When intermetallic ZnMg3 (P-6m2) is calculated with BEEF-vdW, the in-plane ρ_0 × λ (⊥ c) is 10.40 10⁻¹⁶ Ω m² and the ρ_0 × λ (∥ c) is 9.273 10⁻¹⁶ Ω m².
When scandium zirconium oxide (ScZrO) (P4/nmm) is calculated with DFT (PBEsol), the in-plane ρ_0 × λ (⊥ c) is 12.99 10⁻¹⁶ Ω m², the ρ_0 × λ (∥ c) is 9.504 10⁻¹⁶ Ω m², the ν_H is 0.279, the longitudinal wave speed c_L in a polycrystal is 6.373 km s⁻¹, the polycrystalline shear wave velocity is 3.529 km s⁻¹ and the elastic Debye temperature θ_D is 477.0 K.
When Ge2W (I4/mmm) is calculated with DFT (PBEsol), the in-plane ρ_0 × λ (⊥ c) is 27.64 10⁻¹⁶ Ω m² and the ρ_0 × λ (∥ c) is 14.96 10⁻¹⁶ Ω m².
When intermetallic NiAuAl2 (P3m1) is calculated with r2SCAN meta-GGA, the in-plane ρ_0 × λ (⊥ c) is 10.39 10⁻¹⁶ Ω m² and the ρ_0 × λ (∥ c) is 9.385 10⁻¹⁶ Ω m².
When titanium tantalum silver carbide (TiTaAgC) (R3m) is calculated with r2SCAN meta-GGA, the in-plane ρ_0 × λ (⊥ c) is 37.47 10⁻¹⁶ Ω m² and the ρ_0 × λ (∥ c) is 52.97 10⁻¹⁶ Ω m².
When L11 PtCu (R-3m) is calculated with DFT (PBEsol), the in-plane ρ_0 × λ (⊥ c) is 6.752 10⁻¹⁶ Ω m² and the ρ_0 × λ (∥ c) is 14.90 10⁻¹⁶ Ω m².
When magnesium germanide (MgGe2) (R-3m) is calculated with r2SCAN meta-GGA, the in-plane ρ_0 × λ (⊥ c) is 27.58 10⁻¹⁶ Ω m² and the ρ_0 × λ (∥ c) is 14.47 10⁻¹⁶ Ω m².
When rhodium zinc boride (Rh2ZnB2) (I4/mmm) is calculated with DFT (PBEsol), the in-plane ρ_0 × λ (⊥ c) is 15.05 10⁻¹⁶ Ω m², the ρ_0 × λ (∥ c) is 56.41 10⁻¹⁶ Ω m², the ν_H is 0.293, the longitudinal wave speed c_L in a polycrystal is 6.334 km s⁻¹, the polycrystalline shear wave velocity is 3.427 km s⁻¹ and the elastic Debye temperature θ_D is 516.7 K.
We ran DFT (PBEsol) on intermetallic Zr2AuAg (P4/mmm) (at the lattice parameters of Zr2AuZn) and found that its in-plane ρ_0 × λ (⊥ c) is 5.317 10⁻¹⁶ Ω m² and its ρ_0 × λ (∥ c) is 8.295 10⁻¹⁶ Ω m².
We ran DFT (PBEsol) on intermetallic Ru2PtIn (I4/mmm) and found that its in-plane ρ_0 × λ (⊥ c) is 8.514 10⁻¹⁶ Ω m², its ρ_0 × λ (∥ c) is 11.46 10⁻¹⁶ Ω m², its ν_H is 0.317, its longitudinal wave speed c_L in a polycrystal is 5.174 km s⁻¹, its polycrystalline shear wave velocity is 2.678 km s⁻¹ and its elastic Debye temperature θ_D is 360.9 K.
We ran r2SCAN meta-GGA on WAl (P4/nmm) and found that its in-plane ρ_0 × λ (⊥ c) is 11.07 10⁻¹⁶ Ω m² and its ρ_0 × λ (∥ c) is 30.52 10⁻¹⁶ Ω m².
We ran r2SCAN meta-GGA on intermetallic PtAu2In (I-4m2) and found that its in-plane ρ_0 × λ (⊥ c) is 14.28 10⁻¹⁶ Ω m² and its ρ_0 × λ (∥ c) is 7.897 10⁻¹⁶ Ω m².
We ran DFT (PBEsol) on hafnium indium carbide (Hf2InC) (R-3m) and found that its in-plane ρ_0 × λ (⊥ c) is 14.69 10⁻¹⁶ Ω m² and its ρ_0 × λ (∥ c) is 65.76 10⁻¹⁶ Ω m².
When intermetallic Sr2CaAu (P4mm) is calculated with DFT (PBEsol), the in-plane ρ_0 × λ (⊥ c) is 21.52 10⁻¹⁶ Ω m², the ρ_0 × λ (∥ c) is 18.43 10⁻¹⁶ Ω m², the ν_H is 0.264, the longitudinal wave speed c_L in a polycrystal is 2.946 km s⁻¹, the polycrystalline shear wave velocity is 1.670 km s⁻¹ and the elastic Debye temperature θ_D is 168.2 K.
When Zr2AgCu (P4mm) is calculated with r2SCAN meta-GGA, the in-plane ρ_0 × λ (⊥ c) is 11.38 10⁻¹⁶ Ω m² and the ρ_0 × λ (∥ c) is 15.12 10⁻¹⁶ Ω m².
We ran r2SCAN meta-GGA on intermetallic BaPdZn2 (R3m) and found that its in-plane ρ_0 × λ (⊥ c) is 11.45 10⁻¹⁶ Ω m² and its ρ_0 × λ (∥ c) is 22.25 10⁻¹⁶ Ω m².